Simulation summary

r2SCAN predicts that Sn substituting for Te in CuAlTe2 (space group I-42d) (1 in 16) has a substitution energy E_sub of 2.26 eV.